Calculated properties

crystal; space group; system; functional; remark; result
C; Fd-3m; Tc on a lattice site, charge 0, spin 1/2, about D2d symmetry, nucleus: C with 4 C at 1.50 to 1.56 Å, 2.59 Å from the atom with the most spin, mean of 8 alike; r2SCAN on HSE06 geometries; in a test radical the isotropic part was over 25% off the all-electron value; "isotropic ¹³C hyperfine coupling constant 9.21 MHz; anisotropic ¹³C HFC A_aniso (A∥ = A_iso + 2A_aniso) 1.47 MHz"
beta-SiC; -; Cu atom occupying a Si lattice site, 3C polytype, charge -1, spin 1, about C3v symmetry, nucleus: C with 4 Si at 1.88 to 1.90 Å, 4.77 Å from the atom with the most spin, mean of 6 alike; HSE06; -; "isotropic ¹³C hyperfine coupling constant 6.56 MHz; anisotropic ¹³C HFC A_aniso (A∥ = A_iso + 2A_aniso) 1.63 MHz; Voronoi atomic spin population ρ 0.029 electrons; integrated s spin density inside the atomic PAW sphere 0.002 electrons; local p-channel spin population (PAW-sphere projection) 0.017 electrons"